When O at a vacancy of Ni near Ni on Al's site in Ni5Al3 [Cmmm, no. 65] (replacing one 4j Al atom, with the a axis shorter than b) is calculated with RPBE + defect scattering theory (remark: not checked against measurements; probably only metastable against splitting into two defects), the orientationally averaged specific residual resistivity (dilute limit) is 40.4 μΩ cm per at.%.
When the recoil ejection of Si2HF3 from the surface of H-covered Si(111) (one H on each first-layer Si) after incorporating 2.6 HF units per nm² of surface (one run with Si2HF3 recoiling as a unit at an initial 15.97 eV along the outward normal, bound to the surface by 2 Si–Si bonds, its Si starting 2.96 Å below the uppermost atom, 1.15 nm² supercell at 0 K) is calculated with r²SCAN molecular dynamics, the largest displacement of any substrate atom when the Si2HF3 fragment breaks free of the surface is 0.65 angstrom.
When the point defect Co_i in α-arsenic(III) selenide is calculated with hybrid DFT (HSE06) (remark: a lower state may be missing; this method missed its lab check on levels), the spectral width of the emission at T = 300 K (e⁻ capture, initial q = +2) is 0.19 eV.
When B substituting for Si at the (211) twin boundary in C11b WSi2 (substituting for Si 3.4 Å from the boundary plane, one solute atom per 0.85 nm²) is calculated with DFT (r2SCAN) (remark: not checked against measurements), the energy of the segregated solute minus that of the solute on a substitutional site in bulk WSi2 is -0.05 eV.
When the F_O–N_O pair in α-aluminium oxide (-1 charge state, S = 1/2, symmetry close to C1) is calculated with DD-PBE0 on HSE06 geometries (remark: this charge is never the stable one), the net spin magnetization summed over all Al sites is 0.51 electrons, the net spin magnetization summed over all F sites is 0.15 electrons, the net spin magnetization summed over all N sites is 0.02 electrons and the net spin magnetization summed over all O sites is 0.32 electrons.
We ran HSE06 + one-dimensional multiphonon theory on the point defect Ni_Zn in wurtzite zinc(II) oxide (net magnetization 3 μB (q = +1), 2 μB (q = 0)) (remark: from an extrapolated curve; other routes probably dominate; such values missed their lab check badly, and real capture can be far faster) and found that its direct nonradiative multiphonon electron capture cross section at T = 300 K, initial charge state +1 is 3.4e-18 cm², its direct nonradiative multiphonon electron capture cross section at T = 150 K, initial charge state +1 is 4.7e-18 cm², its direct nonradiative multiphonon electron capture cross section at T = 450 K, initial charge state +1 is 3.2e-18 cm², its electron capture coefficient Cn at 300 K by direct multiphonon capture, initial charge state +1 is 8e-11 cm³/s and its apparent activation energy for thermally activated electron capture, from σn(T) near 300 K, capture at charge +1 is -0.01 eV.
When a Ga atom (neighbours O at 1.90, 1.93 and 1.99 Å; H at 1.51 Å; nearest metal Ga at 2.94 Å; 1.51 Å from the defect) at an O vacancy holding one H (charge +1; as H on metal; the missing O was bonded to 3 Ga; nearest metals Ga at 1.6 Å, Ga at 2.8 Å, Ga at 3.0 Å, Ga at 3.1 Å and Ga at 3.3 Å) in amorphous Ga2O3 is calculated with DFT (r2SCAN) (remark: such values missed their lab check; a learned potential made the glass; the sign means little, as η is near 1), the gallium-71 quadrupolar coupling C_Q is 41.3 MHz and the quadrupolar asymmetry parameter ηQ is 0.92.
We ran DD-PBE0 on HSE06 geometries on the Li_Mg–N_O pair in rock-salt magnesia (charge +1, spin 1/2, about C1 symmetry, nucleus: O with 1 N at 1.44 Å, 1 Li at 1.92 Å and 3 Mg at 1.99 to 2.28 Å, 1.44 Å from the atom with the most spin) (remark: this charge is never the stable one) and found that its a_iso(¹⁷O) is -17.4 MHz, its A_dip(¹⁷O) (A∥ = A_iso + 2A_dip) is -26.1 MHz, its CQ(¹⁷O) is -13.6 MHz and its spin-up minus spin-down electron count in the atom's Voronoi cell is 0.133 electrons.
We ran DFT (r2SCAN) on near-interfacial H_i defect in an a-Al2O3/a-Si3N4 stack (depth of 2.3 Å in amorphous Si3N4 from interface 2, 1 N neighbor(s) in charge state +1, 1 Si neighbor(s) in charge state -1, EF = E_VBM of a-Si3N4, referenced to molecular H2) (remark: one site in one model; not checked against measurements) and found that its E^f (q = +1) is -1.48 eV and its E^f (q = -1) is 2.01 eV.
We ran harmonic transition-state theory on RPBE//rev-vdW-DF2 on the reaction Ni(acac)* → Ni* + acac* on Si-terminated NiSi2(111) (acac: acetylacetonate) and found that its log10 of the forward rate constant in s⁻¹ at 200 °C is 11.8, its log10 of the forward rate constant in s⁻¹ at 300 °C is 12.0, its log10 of the forward rate constant in s⁻¹ at 400 °C is 12.2 and its log10 of the reverse rate constant in s⁻¹ at 300 °C, per site at unit coverages is 10.8.
We ran DFT-PBEsol on the C40 VSi2(0001)–TiN(111)–C40 VSi2(0001) junction with the rock-salt TiN layer 7 atomic planes thick and terminated by N (stacking sequence from the bottom, 3:7:3 surface-cell match, coherency strain at most 0.6%, relative azimuthal rotation of close-packed rows between neighbours 18° then 18°) (remark: the same calculation in r2SCAN missed its lab check; an idealized interface; a lower structure may exist) and found that its work of adhesion between the lower VSi2 and the TiN is 3.29 J/m2.
We ran HISS on the point defect O_i in wurtzite aluminium nitride (total magnetic moment 1 μB for q = -1 and 0 μB for q = -2, metastable configuration at q = -1) (remark: one charge is never the lowest (negative U); such barriers missed their lab check, and real ones can be far lower) and found that its classical electron trapping barrier from configuration-coordinate potential energy curves, defect charge -1 before capture is 0.47 eV, its Marcus activation energy for electron capture by the defect in charge state -1 is 0.89 eV and its ΔEb for h⁺ capture (Marcus), initial charge state -2 is 0.25 eV.
When a gain peak (mostly the umbrella of CH3 bonded to Si) in the infrared difference spectrum (after less before, reacting groups only, field normal to the surface, 20 cm-1 line width) of the step Hf-O-H* + SiMe3(NMe2) → Hf-O-SiMe3* + HNMe2 (earlier: HfCl4 binds at O-H and loses Cl as HCl, then H2O replaces the grafted group's Cl with OH, releasing HCl (three times)) on α-cristobalite SiO2(101) surface with 4.9 single silanol groups per nm² (in-plane cell area of 1.6 nm²) is calculated with r²SCAN+rVV10 (remark: not checked against measurements; the product may have lower forms), the IR band strength gained per cell, quoted for a single line with the same peak height is 45 km/mol.
When the Zn_Ga–V_Ga pair in indium gallium zinc oxide [P2/m, no. 10] (ordered cations, spin moment of 1 μB in the -1 charge state and 0 μB in the -2 charge state) is calculated with HISS (remark: one charge is never the lowest (negative U); the spin is unsure; the pair isn't bound at some charges; this method missed its lab check), the (2-/-) level relative to the valence band maximum is 2.90 eV and the (2-/-) level's depth below the conduction band minimum is 1.15 eV.
When a top Zr atom (originally bonded to 6 F) carrying 2 OCH3 (the surface has 2 F fewer) on amorphous ZrF4 (1.39 nm² cell) is calculated with r²SCAN+rVV10 (remark: one site of one small amorphous model), the Zr Bader charge is 2.77 e, the total Bader charge on the ligands is -1.10 e, the displacement of the Zr atom toward the vacuum is -0.15 angstrom, the minimum Zr-surface bond length is 2.08 angstrom and the number of bonds still linking the Zr atom to the surface is 5.
We ran r²SCAN+rVV10 on the reaction O-H* + O-BCl2* → (O)2BCl* + HCl (later ligand exchange; following O-H* + BCl3 → O-BCl2* + HCl; the grafted B is bonded to two O of the surface) on hydroxylated m-HfO2(001) (7.6 bridging OH nm⁻²) (in-plane supercell area of 1.06 nm²) (remark: the saddle covers only part of the step; charges from the smooth valence density) and found that its Bader partial charge q of the O reaction center in the transition state is -1.35 e, its Bader partial charge q of the H reaction center in the transition state is 0.67 e, its Bader partial charge q of the B reaction center in the transition state is 2.23 e and its Bader partial charge q of the Cl reaction center in the transition state is -0.69 e.